First-principles data

| crystal | space group | system | theory | remark | result |
|---|---|---|---|---|---|
| Ir3B2 | Fdd2, orthorhombic | neutral missing boron atom, 30-atom host supercell, Ir-rich regime | r2SCAN+SOC | doubtful: it includes the strain energy of another functional's geometry | ΔEf 1.38 eV |
| WTaN2 | Cmc2_1, orthorhombic | - | DFT-LDA | - | theoretical bandgap 0.00 eV |